First-principles data

Formula & Case & Functional & Lowest Pd–Cl Wiberg bond index & max Wiberg BO for Pd–Cl bonds & WBI(Pd–OH₂) \\
\hline
aqueous [PdCl3(H2O)]⁻ & square planar, singlet & ωB97M-V/SMD//B3LYP-D4 with no outer waters & 0.43 & 0.54 & 0.22 \\